Calculated properties

| Compound | Space group | experiment | Method | Result |
|---|---|---|---|---|
| Mg5InAl | P4/mmm | - | SevenNet-0 (machine-learned potential) | enthalpy of formation 0.03 eV/atom |
| RuGa2 | No. 70 | band gap = 0.42 eV | HSE06 | computed energy gap 0.60 eV |